HSE06+D3 gives tetragonal Cu2SiTe4Zn (I-42m) an average volume per atom of 26 A^3/atom.
r²SCAN+rVV10 gives monoclinic Ba3In2P4 (C2/c) an average volume per atom of 30 A^3/atom.
r2SCAN meta-GGA predicts that orthorhombic tetraarsenic triselenide (As4Se3) (Pnma) has an average volume per atom of 31 A^3/atom.
HSE06 hybrid DFT gives orthorhombic BiCa2F (Cmcm) an average volume per atom of 25 A^3/atom.
r²SCAN+rVV10 predicts that cubic BiNiSe (P2_13) has an average volume per atom of 20 A^3/atom.
r2SCAN meta-GGA predicts that tetragonal Si2Tc2Th (I4/mmm) has an average volume per atom of 18 A^3/atom.
r2SCAN meta-GGA gives rhombohedral Ba4O6Pd (R-3c) an average volume per atom of 17 A^3/atom.
r²SCAN+D4 gives Li5BiS4 (Immm) an average volume per atom of 19 A^3/atom.